compound, symmetry, lab value, theory, result
trigonal Ra2SrS3, "P-3m1, no. 164", -, HSE06, calculated VBM–CBM gap 3.26 eV
olivine Mn2GeS4, -, "density = 3.56 g/cm³ (olivine, pycnometry)", r²SCAN, G 29.8 GPa; elastic modulus (E) 76.6 GPa; Poisson coefficient 0.29; crystallographic density Dx 3.64 g/cm^3; bulk modulus under hydrostatic loading 58.9 GPa; universal anisotropy index (5G_V/GR + KV/KR − 6) 0.29
monoclinic HgGeSe, "P2_1/m, no. 11", -, r2SCAN+rVV10, spectral reflectance R(λ) at 450 nm 53 %; spectral reflectance R(λ) at 550 nm 52 %; spectral reflectance R(λ) at 633 nm 50 %; spectral reflectance R(λ) at 650 nm 50 %
tetragonal Mn5Sb4, "I4/m, no. 87", -, r²SCAN, elastic stiffness C16 3.1 GPa